DFT results

ScZr2Bi (Cmcm), (110) surface, 8.3 Å film by HSE06 -> work function 3.44 eV
Cu2TeCl6, neutral Te vacancy in a sheet, 36-atom cell by PBEsol -> work function 6.17 eV
Sc4Pt2CuZn, slab model of the (11-20) surface, ~9 Å thick ({110} of the parent cubic lattice) by HSE12s -> work function 3.71 eV
Fe3Si4 (C2/m), (010) surface, 3.6 Å film by HSE06 -> work function 4.37 eV
Pt6Ni5Si (Cmmm), (010) surface, 17.3 Å film by r²SCAN+rVV10 -> work function 5.26 eV
V7Sn(100) (I4/mmm), 10.6 Å thin film by HSE06 -> work function 4.53 eV
TiCoGe, slab model of the (10-10) surface, ~10 Å thick, indexed on the ordered crystal's axes, outermost Co replaced by Mo by PBEsol -> work function 4.26 eV
Sc2In3 (P4/m), (100) surface, 10.6 Å film by HSE06 -> work function 3.83 eV
SrSiAs2O8, slab model of the (100) surface, around 12 Å in thickness, indices relative to the ordered structure's axes by PBEsol -> work function 7.28 eV
Sc2GaSn3, slab model of the (001) surface, ~8 Å thick, indexed on the ordered crystal's axes, outermost Sn replaced by Al by LDA -> work function 3.73 eV
ordered Mg0.5Zn0.5Ag(110) (Fm-3m), 6.8 Å thin film by r²SCAN -> work function 4.25 eV
Ba3Pd7In2(100) (C2/m), 9.4 Å thin film by r²SCAN -> work function 3.22 eV